{"formula": "HfN", "sg": "Fm-3m", "case": "dissolved Pt, rich limits set by the pure elements or spontaneous vacancies, ignoring other compounds", "xc": "r2SCAN meta-GGA", "remark": "this method missed its lab check", "Q (V_Hf mechanism, equilibrium, Hf-rich, from the most stable site) [eV]": 5.20, "equilibrium activation energy for diffusion by the N vacancy mechanism, relative to its most stable site (Hf-rich limit) [eV]": 3.25, "equilibrium activation energy for diffusion by the Hf vacancy mechanism, relative to its most stable site (N-rich limit) [eV]": 2.95, "Q (V_N mechanism, equilibrium, N-rich, from the most stable site) [eV]": 4.53}
{"formula": "hafnium diboride", "sg": "P6/mmm, hexagonal", "case": "solute Ru atoms, rich conditions defined by equilibrium with the elemental solids or by vacancy formation energies falling to zero, other intermetallic or compound phases disregarded", "xc": "RPBE on r2SCAN geometries", "remark": "the same calculation in r2SCAN missed its lab check; may not be converged with the cell's size; this route is in doubt", "Q (V_Hf mechanism, equilibrium, Hf-rich, from the most stable site) [eV]": 8.95, "equilibrium activation energy for diffusion by the Hf vacancy mechanism, relative to its most stable site (B-rich limit) [eV]": 6.02}